Computed values

## gaseous CoCp(CO)(NCMe), name: (acetonitrile)(carbonyl)(cyclopentadienyl)cobalt
r²SCAN-D4//ωB97X-D3(BJ) results
remark: a ground state's spin is unsure
ΔE(singlet → triplet) excluding zero-point energy: 0.50 eV

## β-Si$_3$N$_4$(10$\bar{1}$0) slab capped with 4.5 NH$_2$/nm² and 4.5 NH/nm², etch step (*N)2SiF2 + HCl(g) → (*N)SiClF2 + *NH (HCl breaking the Si-N back bond; once the site has reacted with 1 HF), 1.32 nm² surface cell
transition-state theory on HSE06-D3(BJ)//r²SCAN+rVV10 with a ωB97M-V cluster correction results
remark: r2SCAN+rVV10 missed its lab check on barriers; a higher saddle may lie on the way; the saddle covers only a later part of the step
common logarithm of the rate in s⁻¹ per empty site for crossing the barrier from the gas at 1 Torr and 250 °C: -10.9
common logarithm of the rate in s⁻¹ per empty site for crossing the barrier from the gas at 1 Torr and 600 °C: -5.7